Σ = 11 (332) boundary in rhodium by LDA (SIESTA, unrelaxed, basis: double-ζ polarised, mesh ang: 28, transmission mesh ang: 130) → specific grain boundary resistance 0.3192 fΩ m²
tin replacing silicon at site 1 (surrounded by 1 Ge and 3 Si) in atomic layer 2 of sample 13 of an amorphous Ti<sub>0.50</sub>(Si,Ge)0.50 contact on Si<sub>0.5</sub>Ge<sub>0.5</sub> by r²SCAN (VASP, relaxed) → segregation energy E<sub>seg</sub> from the bulk 0.0361 eV, electron barrier height shift 0.00847 eV, change in volume relative to the undoped structure 7.38 Å3
a Σ19(116) grain boundary in W with B in hole 1 by r²SCAN → segregation energy normalised per defect -3.92 eV, excess free volume 0.421 Å, specific grain boundary resistance 1.214 fΩ m²
B impurity occupying Si site 2 in the amorphous Ti<sub>0.50</sub>Si<sub>0.50</sub> contact film on Si (sample 14, neighbouring atoms: 4 Ti and 2 Si) by r²SCAN → change in volume relative to the undoped structure -5.29 Å3, residual energy after dopant removal 7e-05 eV, absolute value of the volume change that persists after the dopant is removed 0.24 Å3
a Σ5(210) grain boundary in Ir by r²SCAN → grain-boundary energy γ<sub>GB</sub> 1.62 J m-2, excess free volume 0.393 Å, specific grain boundary resistance 0.4867 fΩ m²
Se-for-Si substitution in layer 2 of a-Co<sub>0.50</sub>Si<sub>0.50</sub>/Si interface sample 1 (site 1, NN: 1 Co + 4 Si) by r²SCAN (VASP, relaxed) → segregation energy E<sub>seg</sub> from the bulk -1.52 eV, electron barrier height shift -0.157 eV, change in volume relative to the undoped structure -0.175 Å3
Si³⁺–O–Ge jump of Ge (Ge on the Si⁴⁺ site, across 1, 125° Si–O–Si bond angle) in SiO<sub>2</sub>/Si(110) interface model A strained by -6.0% by PET-MAD (a learned potential) → formation energy E<sub>f</sub> relative to the atom in bulk crystalline Si 3.99 eV, total-energy change for the migration step 0.902 eV
interstitial boron occupying a film void with no near neighbours (site 1) in model 17 of the amorphous Ti<sub>0.50</sub>(Si,Ge)0.50-on-Si<sub>0.5</sub>Ge<sub>0.5</sub> contact by PET-MAD (a learned potential, unrelaxed) → segregation energy E<sub>seg</sub> from the bulk 2.21 eV